Computed values

RaZn2O3 (I4/mmm) was studied in r2SCAN shifted to the HSE06 gap, where its photon energy at which the direct absorption coefficient reaches 1 μm⁻¹ equals 3.47 eV, its calculated absorption threshold measured from the band-gap energy equals 0.84 eV, its photon energy at which the direct absorption coefficient reaches 10 μm⁻¹ equals 4.63 eV, its α_direct at λ = 589 nm equals 0.00 per μm and its maximum theoretical PV efficiency for a 0.5-micrometer-thick absorber (direct absorption only) equals 1.1 %.

Yb(NO3)3 (P21/c) was studied in r2SCAN+rVV10 shifted to the HSE06 gap, where its photon energy at which the direct absorption coefficient reaches 1 μm⁻¹ equals 4.12 eV, its calculated absorption threshold measured from the band-gap energy equals 0.02 eV, its photon energy at which the direct absorption coefficient reaches 10 μm⁻¹ equals 4.39 eV, its α_direct at λ = 589 nm equals 0.00 per μm and its maximum theoretical PV efficiency for a 0.5-micrometer-thick absorber (direct absorption only) equals 0.0 %.